When monoclinic Pt<sub>3</sub>Si(11-1) on orthorhombic SnWO<sub>4</sub>(010) is calculated with r²SCAN+rVV10 (remark: this method failed a lab check: work of separation), the ideal work of separation is 1.16 J m⁻².